carbon–neon neutral-atom pair in isolation, lowest potential curve found, separated-atom asymptote set to zero / scalar-relativistic MP2 (remark: not checked against measurements) / interaction energy ΔE_int at 0.7 Å 54.08 eV / interaction energy ΔE_int at 0.8 Å 31.14 eV / interaction energy ΔE_int at 0.9 Å 18.62 eV / interaction energy ΔE_int at 1 Å 11.64 eV / interaction energy ΔE_int at 1.1 Å 7.630 eV / interaction energy ΔE_int at 1.2 Å 5.218 eV
beryllium–boron neutral-atom pair in isolation, lowest potential curve found, separated-atom asymptote set to zero / scalar-relativistic MP2 (remark: not checked against measurements) / interaction energy ΔE_int at 0.05 Å 4340.9 eV / interaction energy ΔE_int at 0.07 Å 2808.6 eV / interaction energy ΔE_int at 0.1 Å 1722.4 eV / interaction energy ΔE_int at 0.125 Å 1247.0 eV / interaction energy ΔE_int at 0.15 Å 944.8 eV / interaction energy ΔE_int at 0.2 Å 586.0 eV
krypton–tantalum neutral-atom pair in isolation, lowest potential curve found, separated-atom asymptote set to zero / scalar-relativistic ωB97M-V (remark: not checked against measurements; lacks spin-orbit coupling, which matters here) / interaction energy ΔE_int at 3 Å 0.166 eV / interaction energy ΔE_int at 3.25 Å 0.070 eV / interaction energy ΔE_int at 3.5 Å 0.016 eV
an isolated pair of neutral Cu and Bi atoms, lowest electronic state found, relative to the separate atoms / scalar-relativistic Hartree-Fock (remark: not checked against measurements) / interaction energy ΔE_int at 0.8 Å 522.6 eV / interaction energy ΔE_int at 0.9 Å 325.7 eV / interaction energy ΔE_int at 1 Å 206.6 eV
silver–tellurium neutral-atom pair in isolation, lowest potential curve found, separated-atom asymptote set to zero / scalar-relativistic Hartree-Fock (remark: not checked against measurements) / interaction energy ΔE_int at 0.8 Å 693.4 eV / interaction energy ΔE_int at 0.9 Å 441.5 eV / interaction energy ΔE_int at 1 Å 285.8 eV / interaction energy ΔE_int at 1.1 Å 183.1 eV / interaction energy ΔE_int at 1.2 Å 117.1 eV / interaction energy ΔE_int at 1.3 Å 75.51 eV
nitrogen–zinc neutral-atom pair in isolation, lowest potential curve found, separated-atom asymptote set to zero / scalar-relativistic LDA (remark: not checked against measurements) / interaction energy ΔE_int at 0.9 Å 45.87 eV / interaction energy ΔE_int at 1 Å 27.81 eV / interaction energy ΔE_int at 1.1 Å 16.19 eV / interaction energy ΔE_int at 1.2 Å 8.916 eV / interaction energy ΔE_int at 1.3 Å 4.480 eV / interaction energy ΔE_int at 1.4 Å 1.873 eV
arsenic–rhodium neutral-atom pair in isolation, lowest potential curve found, separated-atom asymptote set to zero / scalar-relativistic Hartree-Fock (remark: not checked against measurements) / interaction energy ΔE_int at 0.3 Å 9249.8 eV / interaction energy ΔE_int at 0.35 Å 6168.5 eV / interaction energy ΔE_int at 0.4 Å 4310.7 eV / interaction energy ΔE_int at 0.45 Å 3124.0 eV / interaction energy ΔE_int at 0.5 Å 2226.1 eV / interaction energy ΔE_int at 0.6 Å 1184.7 eV
nitrogen–lutetium neutral-atom pair in isolation, lowest potential curve found, separated-atom asymptote set to zero / scalar-relativistic r2SCAN (remark: not checked against measurements) / interaction energy ΔE_int at 0.5 Å 740.6 eV / interaction energy ΔE_int at 0.6 Å 407.9 eV / interaction energy ΔE_int at 0.7 Å 229.0 eV / interaction energy ΔE_int at 0.8 Å 128.7 eV / interaction energy ΔE_int at 0.9 Å 72.20 eV / interaction energy ΔE_int at 1 Å 40.39 eV
manganese–cobalt neutral-atom pair in isolation, lowest potential curve found, separated-atom asymptote set to zero / scalar-relativistic PBE0 (remark: not checked against measurements) / interaction energy ΔE_int at 1.2 Å 20.48 eV / interaction energy ΔE_int at 1.3 Å 12.85 eV / interaction energy ΔE_int at 1.4 Å 7.857 eV / interaction energy ΔE_int at 1.5 Å 4.937 eV / interaction energy ΔE_int at 1.6 Å 3.261 eV / interaction energy ΔE_int at 1.8 Å 0.909 eV
isolated neutral Sn–Sn diatomic system, lowest potential curve found, separated-atom asymptote set to zero / scalar-relativistic ωB97M-V (remark: not checked against measurements) / interaction energy ΔE_int at 2.4 Å -1.578 eV
aluminum–silicon neutral-atom pair in isolation, lowest potential curve found, separated-atom asymptote set to zero / scalar-relativistic PBE0 (remark: not checked against measurements) / interaction energy ΔE_int at 1.5 Å 7.332 eV / interaction energy ΔE_int at 1.6 Å 4.230 eV / interaction energy ΔE_int at 1.8 Å 0.512 eV / interaction energy ΔE_int at 2 Å -1.514 eV / interaction energy ΔE_int at 2.2 Å -2.404 eV
tin–lead neutral-atom pair in isolation, lowest potential curve found, separated-atom asymptote set to zero / scalar-relativistic ωB97M-V (remark: not checked against measurements) / interaction energy ΔE_int at 0.4 Å 8872.3 eV / interaction energy ΔE_int at 0.45 Å 6225.5 eV / interaction energy ΔE_int at 0.5 Å 4525.0 eV / interaction energy ΔE_int at 0.6 Å 2556.1 eV / interaction energy ΔE_int at 0.7 Å 1487.6 eV / interaction energy ΔE_int at 0.8 Å 896.6 eV
niobium–tellurium neutral-atom pair in isolation, lowest potential curve found, separated-atom asymptote set to zero / scalar-relativistic ωB97M-V (remark: not checked against measurements) / interaction energy ΔE_int at 1.4 Å 52.97 eV / interaction energy ΔE_int at 1.5 Å 34.86 eV / interaction energy ΔE_int at 1.6 Å 22.38 eV / interaction energy ΔE_int at 1.8 Å 7.391 eV / interaction energy ΔE_int at 2 Å 0.412 eV / interaction energy ΔE_int at 2.2 Å -2.524 eV
silicon–rhodium neutral-atom pair in isolation, lowest potential curve found, separated-atom asymptote set to zero / scalar-relativistic MP2 (remark: not checked against measurements) / interaction energy ΔE_int at 1.8 Å -4.543 eV
hydrogen–antimony neutral-atom pair in isolation, lowest potential curve found, separated-atom asymptote set to zero / scalar-relativistic CCSD(T) (remark: not checked against measurements) / interaction energy ΔE_int at 0.6 Å 70.71 eV / interaction energy ΔE_int at 0.7 Å 43.42 eV / interaction energy ΔE_int at 0.8 Å 26.82 eV / interaction energy ΔE_int at 0.9 Å 16.11 eV / interaction energy ΔE_int at 1 Å 9.083 eV / interaction energy ΔE_int at 1.1 Å 4.480 eV
molybdenum–rhodium neutral-atom pair in isolation, lowest potential curve found, separated-atom asymptote set to zero / scalar-relativistic r2SCAN (remark: not checked against measurements) / interaction energy ΔE_int at 1.3 Å 38.49 eV / interaction energy ΔE_int at 1.4 Å 21.57 eV / interaction energy ΔE_int at 1.5 Å 11.28 eV / interaction energy ΔE_int at 1.6 Å 5.143 eV / interaction energy ΔE_int at 1.8 Å -0.407 eV / interaction energy ΔE_int at 2 Å -2.005 eV
hydrogen–yttrium neutral-atom pair in isolation, lowest potential curve found, separated-atom asymptote set to zero / scalar-relativistic CCSD(T) (remark: not checked against measurements) / interaction energy ΔE_int at 0.05 Å 7493.1 eV / interaction energy ΔE_int at 0.07 Å 4695.5 eV / interaction energy ΔE_int at 0.1 Å 2756.8 eV / interaction energy ΔE_int at 0.125 Å 1919.8 eV / interaction energy ΔE_int at 0.15 Å 1395.8 eV / interaction energy ΔE_int at 0.2 Å 808.0 eV
boron–xenon neutral-atom pair in isolation, lowest potential curve found, separated-atom asymptote set to zero / scalar-relativistic MP2 (remark: not checked against measurements; less sure, as one determinant describes the pair poorly) / interaction energy ΔE_int at 0.2 Å 5205.9 eV / interaction energy ΔE_int at 0.7 Å 224.6 eV
isolated neutral Bi–Bi diatomic system, lowest potential curve found, separated-atom asymptote set to zero / scalar-relativistic LDA (remark: not checked against measurements; lacks spin-orbit coupling, which matters here) / interaction energy ΔE_int at 1.2 Å 189.2 eV / interaction energy ΔE_int at 1.3 Å 123.0 eV / interaction energy ΔE_int at 1.4 Å 80.30 eV / interaction energy ΔE_int at 1.5 Å 52.39 eV / interaction energy ΔE_int at 1.6 Å 33.82 eV / interaction energy ΔE_int at 1.8 Å 12.76 eV
sodium–palladium neutral-atom pair in isolation, lowest potential curve found, separated-atom asymptote set to zero / scalar-relativistic MP2 (remark: not checked against measurements) / interaction energy ΔE_int at 0.5 Å 988.9 eV / interaction energy ΔE_int at 0.6 Å 555.2 eV / interaction energy ΔE_int at 0.8 Å 206.8 eV / interaction energy ΔE_int at 0.9 Å 131.8 eV / interaction energy ΔE_int at 1 Å 84.41 eV / interaction energy ΔE_int at 1.1 Å 54.02 eV
lithium–calcium neutral-atom pair in isolation, lowest potential curve found, separated-atom asymptote set to zero / scalar-relativistic r2SCAN (remark: not checked against measurements) / interaction energy ΔE_int at 1.3 Å 8.482 eV / interaction energy ΔE_int at 1.4 Å 6.202 eV / interaction energy ΔE_int at 1.5 Å 4.701 eV / interaction energy ΔE_int at 1.6 Å 3.692 eV / interaction energy ΔE_int at 1.8 Å 2.375 eV / interaction energy ΔE_int at 2 Å 1.468 eV
gallium–silver neutral-atom pair in isolation, lowest potential curve found, separated-atom asymptote set to zero / scalar-relativistic ωB97M-V (remark: not checked against measurements) / interaction energy ΔE_int at 0.7 Å 666.9 eV / interaction energy ΔE_int at 0.8 Å 409.1 eV / interaction energy ΔE_int at 0.9 Å 258.2 eV / interaction energy ΔE_int at 1 Å 164.8 eV / interaction energy ΔE_int at 1.1 Å 104.0 eV / interaction energy ΔE_int at 1.2 Å 65.01 eV
an isolated pair of neutral N and Tc atoms, lowest electronic state found, relative to the separate atoms / scalar-relativistic ωB97M-V (remark: not checked against measurements) / interaction energy ΔE_int at 1 Å 28.73 eV / interaction energy ΔE_int at 1.1 Å 13.17 eV / interaction energy ΔE_int at 1.2 Å 4.150 eV / interaction energy ΔE_int at 1.3 Å -0.911 eV / interaction energy ΔE_int at 1.4 Å -3.530 eV
titanium–gallium neutral-atom pair in isolation, lowest potential curve found, separated-atom asymptote set to zero / scalar-relativistic CCSD(T) (remark: not checked against measurements) / interaction energy ΔE_int at 2 Å 0.866 eV / interaction energy ΔE_int at 2.2 Å -0.237 eV
carbon–tantalum neutral-atom pair in isolation, lowest potential curve found, separated-atom asymptote set to zero / scalar-relativistic r2SCAN (remark: not checked against measurements; lacks spin-orbit coupling, which matters here) / interaction energy ΔE_int at 1.4 Å -1.352 eV / interaction energy ΔE_int at 1.5 Å -3.700 eV
silver–cesium neutral-atom pair in isolation, lowest potential curve found, separated-atom asymptote set to zero / scalar-relativistic r2SCAN (remark: not checked against measurements) / interaction energy ΔE_int at 0.8 Å 719.3 eV / interaction energy ΔE_int at 0.9 Å 457.1 eV / interaction energy ΔE_int at 1 Å 287.8 eV / interaction energy ΔE_int at 1.1 Å 182.3 eV / interaction energy ΔE_int at 1.2 Å 116.9 eV / interaction energy ΔE_int at 1.3 Å 76.12 eV
an isolated pair of neutral He and Fe atoms, lowest electronic state found, relative to the separate atoms / scalar-relativistic CCSD(T) (remark: not checked against measurements) / interaction energy ΔE_int at 2 Å 0.715 eV / interaction energy ΔE_int at 2.2 Å 0.482 eV / interaction energy ΔE_int at 2.4 Å 0.292 eV / interaction energy ΔE_int at 2.6 Å 0.183 eV / interaction energy ΔE_int at 2.8 Å 0.110 eV / interaction energy ΔE_int at 3 Å 0.064 eV
an isolated pair of neutral Y and Re atoms, lowest electronic state found, relative to the separate atoms / scalar-relativistic LDA (remark: not checked against measurements) / interaction energy ΔE_int at 0.8 Å 598.5 eV / interaction energy ΔE_int at 0.9 Å 359.8 eV / interaction energy ΔE_int at 1 Å 217.5 eV
isolated neutral Ag–Ag diatomic system, lowest potential curve found, separated-atom asymptote set to zero / scalar-relativistic r2SCAN (remark: not checked against measurements) / interaction energy ΔE_int at 0.8 Å 602.2 eV / interaction energy ΔE_int at 0.9 Å 373.8 eV / interaction energy ΔE_int at 1 Å 240.9 eV / interaction energy ΔE_int at 1.1 Å 157.1 eV / interaction energy ΔE_int at 1.2 Å 102.9 eV / interaction energy ΔE_int at 1.3 Å 67.20 eV
an isolated pair of neutral F and Cs atoms, lowest electronic state found, relative to the separate atoms / scalar-relativistic Hartree-Fock (remark: not checked against measurements) / interaction energy ΔE_int at 0.5 Å 965.7 eV / interaction energy ΔE_int at 0.6 Å 559.7 eV / interaction energy ΔE_int at 0.7 Å 347.1 eV / interaction energy ΔE_int at 0.8 Å 218.2 eV / interaction energy ΔE_int at 0.9 Å 133.5 eV / interaction energy ΔE_int at 1 Å 80.81 eV
germanium–molybdenum neutral-atom pair in isolation, lowest potential curve found, separated-atom asymptote set to zero / scalar-relativistic ωB97M-V (remark: not checked against measurements) / interaction energy ΔE_int at 1.3 Å 40.91 eV / interaction energy ΔE_int at 1.4 Å 25.82 eV / interaction energy ΔE_int at 1.5 Å 15.83 eV / interaction energy ΔE_int at 1.6 Å 9.303 eV / interaction energy ΔE_int at 1.8 Å 2.229 eV / interaction energy ΔE_int at 2 Å -0.430 eV
sodium–hafnium neutral-atom pair in isolation, lowest potential curve found, separated-atom asymptote set to zero / scalar-relativistic ωB97M-V (remark: not checked against measurements; lacks spin-orbit coupling, which matters here) / interaction energy ΔE_int at 1.5 Å 13.49 eV / interaction energy ΔE_int at 1.6 Å 9.439 eV / interaction energy ΔE_int at 1.8 Å 4.912 eV / interaction energy ΔE_int at 2 Å 2.718 eV / interaction energy ΔE_int at 2.2 Å 1.534 eV / interaction energy ΔE_int at 2.4 Å 0.778 eV